DFT results

ωB97X-D3(BJ) run on activated complex through which GeCl4 and GeH4 exchange ligands in the gas phase to form GeHCl3 and GeH3Cl, singlet PES finished: r_Ge–Cl (forming bond) = 2.51 Å, MBO(Ge···Cl) for the bond being formed = 0.46
ωB97X-D3(BJ) run on gas-phase reaction GeCl3OH + H2O → GeCl2(OH)2 + HCl finished: length of the first reactant's germanium–chlorine bond undergoing reaction = 2.12 Å, Mayer bond order (MBO) of the reactive Ge–Cl bond in the first reactant = 1.10, Ge partial charge in the first reactant (Hirshfeld scheme) = 0.48 e, length of the reacting H–O bond in the second reactant = 0.96 Å, Mayer bond order of the reacting H-O bond in the second reactant = 1.00